Calculations on SiC (P-6m2) with DFT-PBE yield a density of states within about 0.2 eV of the Fermi level of 0.291 states/eV per atom, a mean Fermi velocity of 10.75 10⁵ m/s and an energy relative to the P63mc structure of 1308 meV/atom.
Calculations on chalcopyrite CuGaS2 (I-42d) (started as Cc) with PW91 (remark: doubtful: it includes the strain energy of another functional's geometry) yield a formation energy of -0.60 eV/atom.
Calculations on ilmenite-type MgSnO3 (R-3) with r²SCAN+rVV10 yield a theoretical smallest direct gap of 3.401 eV.
Calculations on CdTiH3F3 (Pmmm) (-2.4% uniaxial strain along [010]) with SevenNet-0 (machine-learned potential) yield an energy relative to the unstrained cell of 5.423 meV/atom and a uniaxial stress, positive in tension of -4.157 GPa.
With SevenNet-0+D3(BJ) (machine-learned potential), we obtain for ordered InTe0.5Se0.25S0.25 (P3m1) a formation energy of -0.38 eV/atom.
With LAK, we obtain for MnTiO4 (Cmmm) a net magnetic moment of 0.00 μB/atom.
With DFT-PBEsol, we obtain for a 2D sheet of ordered W0.5Mo0.5Te2 (+1% biaxial strain in its plane) an ionization energy of 4.89 eV.
With SCAN, we obtain for Sr2MoVO6 (P4/mmm) a density of states within about 0.2 eV of the Fermi level of 0.344 states/eV per atom.
With SevenNet-0 (machine-learned potential), we obtain for Sr2Ca2As2O (Imm2) a shear modulus (Hill average) of 19.06 GPa and a Young's modulus (Hill average) of 49.74 GPa.
With DFT-PBEsol, we obtain for TlVO3 (Pbcm) a volume of 16.3 Å³/atom.
Calculations on MoSeTe (P-6m2) with DFT-r2SCAN yield a theoretical band gap of 0.54 eV.
Calculations on Sr2CdReO6 (Fm-3m) with DFT-PBE yield a density of 6.589 g/cm³, a mean distance to the nearest neighbour of 2.160 Å, a lattice constant a of 8.313 Å and a mean distance from the Cd site to its 6 nearest neighbours of 2.230 Å.
Calculations on Mg2PbZrO6 (Fm-3m) with DFT-r2SCAN yield a volume of 14.0 Å³/atom.
With DFT-r2SCAN, we obtain for HfZr3S8 (C222) a volume of 23.9 Å³/atom.
With DFT-PBEsol, we obtain for antifluorite K2ReBr6 (Fm-3m) (+2.4% biaxial strain in the (001) plane) (remark: not the ground state) a largest spin moment on one atom of 2.165 μB.
With DFT-PBEsol, we obtain for HfZr5N6 (C2/m) a lattice constant a of 5.565 Å, a lattice constant b of 9.644 Å, a lattice constant c of 5.563 Å, a density of 8.478 g/cm³, a mean distance to the nearest neighbour of 2.251 Å and a β of the conventional cell of 109.5 °.
With MACE-MPA-0 (machine-learned potential), we obtain for RuPd2NiSi4 (Pm) (-1.2% uniaxial strain along [100]) a volume of 13.8 Å³/atom.
With DFT-PBE, we obtain for MgCdZnS3 (P3m1) a lowest optical phonon at the zone centre (negative if imaginary) of 44.31 cm⁻¹, a mean electronic relative permittivity of 5.277 and a long-wavelength refractive index (mean over directions) of 2.297.
With DFT-PBE, we obtain for PbZrO2Se (P4/mmm) a theoretical smallest direct gap of 1.080 eV.
Calculations on ordered AsTa0.5Nb0.5O4 (Pm) with optB88-vdW (remark: doubtful: it includes the strain energy of another functional's geometry) yield a formation energy of -2.18 eV/atom.
With DFT-r2SCAN, we obtain for InAl2As3 (P3m1) (on the lattice of InAl2Sb3) an elastic constant C44 of 25.79 GPa, a Poisson's ratio (Hill average) of -0.015, a longitudinal speed of sound in a polycrystal of 3.897 km/s, a transverse speed of sound in a polycrystal of 2.775 km/s and an elastic Debye temperature of 283.8 K.
With DFT (LDA), we obtain for YScIn2N4 (Cm) (+2% biaxial strain in the (100) plane) a volume of 12.8 Å³/atom.
With GFN1-xTB (tight binding), we obtain for a sheet of WMoS4 (+2.25% biaxial strain in its plane) an energy relative to the unstrained cell of 11.28 meV/atom and a mean in-plane stress, positive in tension of 2.540 N/m.
With DFT-PBEsol, we obtain for B2 RuAl a formation energy of -0.63 eV/atom. In the lab, it shows a formation enthalpy of -120 kJ/mol.